DFT results

At the r2SCAN meta-GGA level, an O atom (bonded to 2 In and 2 Zn; 3.53 Å from the defect) at interstitial H (charge +1; as a hydroxyl; nearest metals Zn at 2.6 Å, Zn at 2.6 Å, In at 2.8 Å, In at 2.9 Å and Ga at 3.2 Å) in amorphous InGaZnO4 of low density (5.24 g/cm³) (remark: not checked against measurements; a learned potential made the glass; without the cell's charged background, about 0.2 eV higher per unit of positive charge; with the core hole its sign may differ) shows an initial-state O 1s binding-energy shift (relative to its element's mean in the defect-free film) of 0.17 eV and an initial-state O 1s binding-energy shift (relative to the same atom without the defect) of 0.04 eV.